First-principles data

ScPb2NaCl8 (space group P2/m) by r²SCAN+rVV10 shifted to the HSE06 gap => static refractive index n(0) 1.90, high-frequency dielectric constant ε_∞ 3.62, optical constant n at 589 nm 1.96, birefringence in the long-wavelength limit 0.014, birefringence at a wavelength of 589 nm 0.012, Abbe number 23
CuLaBaSi3 (space group Fmmm) by r2SCAN => g(E_F) 0.43 per eV per atom